When the ligand transfer F* + TiCl4 → Cl* + TiFCl3, which hands Cl to a top Zn atom (originally bonded to 4 F and 1 O) on fluorine-passivated wurtzite ZnO(101̄0) with 11.9 fluorine atoms per nm² (lateral cell area of 1.34 nm²) is calculated with r²SCAN+rVV10 (remark: the saddle covers only part of the step; the surface is metastable, as it has a lower form), the Bader charge on the reacting Zn atom in the transition state is 1.41 e, the Bader charge on the reacting F atom in the transition state is -0.78 e, the Bader charge on the reacting Ti atom in the transition state is 2.15 e and the Bader charge on the reacting Cl atom in the transition state is -0.64 e.